Simulation summary

When LaNi2In3 (P6/mmm) is calculated with r²SCAN, the electrons per atom (filled shells, In 5s) is 1.0, the band centre from the Fermi level (filled shells, In 5s) is -6.39 eV, the electrons per atom (filled shells, In 5p) is 2.3 and the band centre from the Fermi level (filled shells, In 5p) is -3.24 eV.

When CsMgAsO4·6H2O (F-43m) is calculated with r²SCAN, the electrons per atom (filled shells, As 4p) is 1.2, the band centre from the valence band top (filled shells, As 4p) is -3.67 eV, the electrons per atom (filled shells, O 2p) is 5.1 and the band centre from the valence band top (filled shells, O 2p) is -2.57 eV.